formula  symmetry  system  theory  remark  result
Rh on Ag(110) in pseudomorphic registry  -  -  RPBE  the same calculation in r2SCAN+rVV10 missed its lab check on wetting  energy per atom to add ML 1, referenced to strain-free bulk metal (negative if wetting) 1.48 eV; energy per atom to add ML 2, referenced to strain-free bulk metal 0.19 eV; energy per atom to add ML 3, referenced to strain-free bulk metal 0.40 eV; first-monolayer wetting energy per unit area relative to the bulk metal (negative = wetting) 1.89 J m-2; monolayer binding energy per adatom, relative to atoms in vacuum, for the first ML (> 0 if bound) 3.51 eV; energy per atom for the first ML to go subsurface, under the outermost substrate layer -0.49 eV
reaction 3 NiCp(NO)(g) + AlCl3(g) + 21/2 H2(g) → Ni3Al(s) + 3 CpH(g) + 3 HCl(g) + 3 NH3(g) + 3 H2O(g)  -  -  RPBE//rev-vdW-DF2  this method missed its lab check, putting depositions too far uphill  electronic reaction energy ΔEr -8.07 eV; Gibbs free energy of reaction at 200 °C and 1 bar partial pressure of each gas -5.73 eV; Gibbs free energy of reaction at 300 °C and 1 bar partial pressure of each gas -5.57 eV; Gibbs free energy of reaction at 400 °C and 1 bar partial pressure of each gas -5.38 eV
Si32C16O48H32 model of organosilicate glass (SiCOH) in which one bridge in four is CH2  -  reaction Si-O + NH3 → Si-NH2 + H-O of one molecule with one Si-O bond, in the product structure for one 1.62 Å bond of the attacked SiO4 unit, selected for low transition-state energy, the leaving O bridging 2 Si at an angle of 135°  r2SCAN+rVV10  the glass is a bond-switching model  attacked-Si Bader charge 3.23 e; leaving O Bader charge -1.50 e; QTAIM charge of the molecule's N atom -1.60 e; q_Bader(transferred H) 0.65 e
gas-phase electron-impact dissociative ionization e + SiCl2I → SiClI⁺ + Cl + 2e  -  -  r2SCAN-D4//ωB97X-D3(BJ)  not checked against measurements  thermochemical threshold Eth(0 K) 12.02 eV
cubic tungsten  Im-3m  [1-11]-oriented step edge on the (110) face, no reconstruction, monolayer-high  DFT (PBEsol)  not checked against measurements; not resolved from the numerical error  step-step interaction coefficient A (energy per unit length A/w², terrace width w) 29 meV Å
gas-phase reaction TiCp(NMe2)3 + NH3 → Ti(NH2)(NMe2)3 + CpH  -  -  ωB97M-V//PBE0-D3(BJ)  not checked against measurements  heat of reaction at 298 K (ΔH, negative if exothermic) 64.1 kJ mol⁻¹; free energy change ΔG for the reaction at 298 K, 1 bar 47 kJ mol⁻¹; free energy change ΔG for the reaction at 500 K, 1 bar 35 kJ mol⁻¹; free energy change ΔG for the reaction at 700 K, 1 bar 24 kJ mol⁻¹
gaseous HfCl2(NMe2)2  -  name: dichlorobis(dimethylamido)hafnium  ωB97X-D3(BJ)  -  Hf–Cl interatomic distance (central atom to ligand) 2.379 Å; Hf–N interatomic distance (central atom to ligand) 1.997 Å; Cl-Hf-Cl bond angle 113 deg; smallest angle subtended at hafnium by its chlorine and nitrogen neighbours 108 deg; ∠(Cl–Hf–N)_max 110 deg; N-Hf-N bond angle 106 deg
interstitial O in amorphous In-Ga-Zn oxide (In:Ga:Zn = 2:3:1)  -  at a site where it rests at charge 0 as a peroxide ion, with O bonded to In at 2.16 Å, In at 2.26 Å, and O bonded to In at 2.16 Å, In at 2.24 Å  DFT (r2SCAN)  a learned potential made the glass; not checked against measurements, and a related check on crystals missed; the RPA puts such levels lower in energy; one site in one model  (0/2-) level's depth below the conduction band minimum 1.21 eV
single Cr atom on unsupported pristine monolayer hexagonal BN at 6% equibiaxial tensile strain  -  relaxed adsorption geometry  r2SCAN+rVV10  -  Bader charge of Cr 0.15 e; Hirshfeld spin moment of Cr 5.55 μB; total spin moment M_tot 6 μB; shortest Cr-N distance 2.44 Å
dissociation of adsorbed SiBr2I into SiBr2* and I* on Si-terminated Mo3Si(110)  -  -  harmonic transition-state theory on rev-vdW-DF2  this method missed its lab check on barriers  decadic logarithm of the forward rate coefficient in s⁻¹ at 200 °C 11.3; decadic logarithm of the forward rate coefficient in s⁻¹ at 300 °C 11.6; decadic logarithm of the forward rate coefficient in s⁻¹ at 400 °C 11.7; log10(k_rev/s⁻¹) at 300 °C, per site at unit coverages 11.7
pristine NiAl(110)  -  surface Ni atom (bonded to 6 Al and 4 Ni, and to Si of the adsorbate; 0.1 Å below the adsorbate-free surface's top heavy atom) beside reacted SiBr4 (split into Br3Si (on Al and Ni) and Br (on Al and Ni)), adsorbate coverage of 1.08 per nm²  PBEsol ΔSCF on r2SCAN+rVV10 geometries  its lab check passed, but had no case like this; other products may be lower  BE(Ni 2p3/2) relative to the Fermi edge with single-line experimental calibration 853.42 eV; Ni 2p3/2 CLS relative to the substrate component 0.55 eV
layered hexagonal (held flat) ZnO with Mg on 33.3% of the cation sites  -  stress-free, one quasi-random Zn32Mg16O48 cell  DFT (PBEsol)  the same calculation in HSE06 missed its lab check  calculated band gap (counting any defect levels) 1.36 eV
Nb in place of one Si atom 0.6 Å below the Co/Si-terminated CoSi(100) surface  -  -  RPBE on rescaled rev-vdW-DF2 geometries  the same calculation in rev-vdW-DF2 missed its lab check on pure metals; the clean slab may be magnetic  substitution energy of Nb for Si relative to bulk Nb and bulk Si 0.85 eV
Hf0.5Zr0.5O2/SiO2 on Si(001)  -  O atom (bonded to 2 Si at 1.60 Å with an angle of 158°; 3.0 Å into the amorphous SiO2 from the SiO2/Hf0.5Zr0.5O2 interface nearest the channel's upper face) in a stack  PBEsol ΔSCF on HSE06 geometries  atoms' shifts narrowly missed their lab check; one small model of the interface  O 1s BE shift (vs. mean line inside the a-SiO2 on top of the channel) -0.06 eV; O 1s core-level shift in the initial-state approximation, relative to the average for atoms inside the amorphous SiO2 covering the top face of the channel -0.18 eV; core-hole relaxation part of the O 1s chemical shift with respect to the interior average of the amorphous SiO2 on the channel's upper surface 0.12 eV
orthorhombic CaPdIn2  Cmcm  r2SCAN-relaxed structure, a < c < b  LAK  -  specific Sharvin conductance, (111) plane 0.484 ×10¹⁵ S/m²
polar orthorhombic (Pca21) ZrO2 with Ti on 6.25% of the cation sites  -  (111) film, εxx = εyy = -2%, single SQS cell (Zr30Ti2O64)  DFT-LDA  not checked against measurements  calculated band gap (counting any defect levels) 3.11 eV